Computed values

PET-OMAD-S (machine-learned potential) run on Mo2Al2C (P63/mmc) (remark: without LO-TO splitting) finished: maximum zone-center phonon frequency (no LO-TO splitting) = 666 cm⁻¹
PBEsol run on BAlPSb (#115) (remark: without LO-TO splitting) finished: maximum zone-center phonon frequency (no LO-TO splitting) = 591 cm⁻¹
PBEsol run on divanadium carbide (#164), at the lattice parameters of Ta₂C (remark: without LO-TO splitting) finished: maximum zone-center phonon frequency (no LO-TO splitting) = 618 cm⁻¹
PET-OMat-S (machine-learned potential) run on Rh₂ZnCoBi₈ (#139) (remark: without LO-TO splitting) finished: maximum zone-center phonon frequency (no LO-TO splitting) = 130 cm⁻¹
LDA run on Ba3GeO (Pm-3m) (remark: without LO-TO splitting) finished: maximum zone-center phonon frequency (no LO-TO splitting) = 218 cm⁻¹
SevenNet-0 (machine-learned potential) run on Pd₂Cu₇Sn₃ (#156) (remark: without LO-TO splitting) finished: maximum zone-center phonon frequency (no LO-TO splitting) = 174 cm⁻¹
PBEsol run on Sr₂HfPbO₆ (#146) (remark: without LO-TO splitting) finished: maximum zone-center phonon frequency (no LO-TO splitting) = 722 cm⁻¹
PET-OMat-S (machine-learned potential) run on RuNiSi (#129) (remark: without LO-TO splitting) finished: maximum zone-center phonon frequency (no LO-TO splitting) = 421 cm⁻¹
SevenNet-l3i5 (machine-learned potential) run on Mg₂ZrTiPd₄Bi₄ (#82) (remark: without LO-TO splitting) finished: maximum zone-center phonon frequency (no LO-TO splitting) = 191 cm⁻¹
PBEsol run on NbCr₅ (#65) (remark: without LO-TO splitting) finished: maximum zone-center phonon frequency (no LO-TO splitting) = 339 cm⁻¹
PET-OMAD-S (machine-learned potential) run on Cd₄ZnS₄Te (#44) (remark: without LO-TO splitting) finished: maximum zone-center phonon frequency (no LO-TO splitting) = 283 cm⁻¹
GFN1-xTB (tight binding) run on In₅P₂As₂Sb (#160) (remark: without LO-TO splitting) finished: maximum zone-center phonon frequency (no LO-TO splitting) = 332 cm⁻¹